* MeOH adsorbed on Si(110), with one H on each top Si atom, coverage 0.80 per nm², intact: r²SCAN+rVV10 closest nonbonded contact between adsorbate O and surface Si 3.26 Å, largest change in C-H bond length on adsorption 0.007 Å, largest change in O-H bond length on adsorption 0.002 Å, largest change in C-O bond length on adsorption 0.001 Å